Calculated properties

With r2SCAN meta-GGA, we obtain for boron at the Σ7 (111) twist boundary in face-centered cubic copper (most favorable interstitial site, 1 solute per 1.16 nm² of boundary) (remark: this method missed its lab check) a solute trapping energy relative to an interstitial site in bulk Cu, negative if trapped of -0.59 eV.
Calculations on B segregant at the N-terminated Cu(111)/WC-type TaN(0001) coincidence interface (areal solute density 1/0.66 nm⁻², commensurate 4:3 surface cells, θ = 30°, ε(TaN) = -0.6%, -0.6%) with RPBE (remark: not checked against measurements; an idealized interface, with no sites tried inside the TaN) yield an energy change on moving the solute from an interstitial site in bulk Cu to the most stable segregation site of -1.35 eV.